Calculated properties

Crystal & System & Functional & Remark & Increase in infrared intensity per cell (equivalent single line of the same height) [km/mol] \\
\hline
(2×1)-reconstructed Si(100) surface with each dimer atom capped by a single H & gain peak (mostly the symmetric C-H stretch of CH3 bonded to O) in the infrared difference spectrum (after less before, reacting groups only, field normal to the surface, 20 cm-1 line width) of the step Si-H* + Si(nPr)(OMe)3 → Si-Si(nPr)(OMe)2* + MeOH, 1.2 nm² cell & r2SCAN+rVV10 & not checked against measurements; this method's intensities are noisy on Si and Ge, and weak ones by twofold or more; the product may have lower forms & 40 \\